First-principles data

According to PBEsol, ordered NbAs0.5P0.5 (space group Imm2, No. 44) (-0.75% [001] uniaxial strain) has a volume of 16.3 Å3/atom.